Simulation summary

DFT (PBEsol) predicts that W3MnCo4P4 [Pm] (-1.6% biaxial strain in the (010) plane) (remark: doubtful) has a (010) out-of-plane strain of 1.789 %.